Calculated properties

DFT (PBEsol) gives MgLa2Zn (Fm-3m) a calculated band gap of 0.00 eV.

DFT (PBEsol) gives CuNa2LiO2 (I4/mmm) (remark: doubtful) an electron band mass of 2.62 mₑ.

r2SCAN meta-GGA predicts that B2Ga2Al3P7 (R3m) has a ΔH_f of -0.38 eV per atom.

r2SCAN meta-GGA gives ZnMnNiSr (R3m) (remark: without LO-TO splitting) a highest phonon wavenumber at q = 0 (without LO–TO splitting) of 236 cm⁻¹.

PET-OMat-S (machine-learned potential) gives Al4N3P (Cm) (+2.25% shear strain between [010] and [100]) a lowest q = 0 optical phonon frequency ν_opt (minus sign if imaginary) of 151.3 cm⁻¹.

HSEsol predicts that Sc2MgN (P63/mmc) has a calculated band gap of 0.00 eV.

r2SCAN meta-GGA gives CsTlO2 (R-3m) (-1.5% biaxial strain in the (0001) plane) a total (electronic + ionic) dielectric constant of 15.5.

HISS gives V2RhSi2 (P4/mbm) (on the lattice of Ti2RhSi2) a calculated band gap of 0.00 eV.